Q: What does r²SCAN+rVV10 give for the etch step (*O)SiF3 + NH3(g) → *OH + SiF3(NH2)(g) (NH3 breaking the last Si-O back bond; once the site has reacted with 1 HF) on low-quartz SiO2 (0001) surface covered with geminal silanols at 9.7 OH groups per nm² (1.44 nm² surface cell) (remark: not checked against measurements)?
A: The adsorption energy before reaction (negative if bound) is -0.80 eV, the reaction energy (from the separated reactants to the separated products) is 0.91 eV, the reaction energy (from the separated reactants to the separated products, at the best site found) is 0.56 eV and the reaction energy (from the separated reactants to the adsorbed products, before desorption) is 0.07 eV.

Q: What does RPBE//r²SCAN+rVV10 give for the reaction GeH4(g) + Cl* → GeH3* + HCl(g) (exchange with a surface group; the two bonds swap partners) at a surface Si atom that is rebonded to a step on Cl-covered Si(001)-2×1 with rebonded SB steps (4.73 nm² cell) (remark: not checked against measurements)?
A: The adsorption energy before reaction (negative if bound) is 0.26 eV, the reaction energy (from the separated reactants to the separated products) is 0.55 eV, the reaction energy (from the separated reactants to the adsorbed products, before desorption) is 1.24 eV and the desorption energy of the gaseous product is -0.69 eV.

Task: estimate the RPBE//r²SCAN+rVV10 result for the etch step (*Ge)(*Si)SiCl2 + Cl(g) → (*Si)SiCl3 + *Ge• (Cl• breaking the Si-Ge back bond, from the Si side; once the site has reacted with 1 Cl2) on Si0.5Ge0.5(100) (2×1) reconstruction with one Cl on each atom of the dimers (1.22 nm² surface cell) (remark: not checked against measurements; includes the strain of a crowded layer; one random arrangement of the alloy; without the halogen atom's spin-orbit coupling).
Answer: adsorption energy before reaction (negative if bound) -0.09 eV